Computed values

With r2SCAN, we obtain for interstitial H in Zn4SeS3 (P-43m) (an ordered alloy) a Q_Bader(H), q = +1 of -0.03 e and a Q_Bader(H), q = -1 of -0.53 e. Calculations on the reaction CHCC* → CH* + C2* on Al-terminated D0₂₃-ZrAl₃(110) with RPBE//rev-vdW-DF2 (remark: not checked against measurements) yield a surface reaction energy ΔE, each adsorbate in its own cell of 0.62 eV.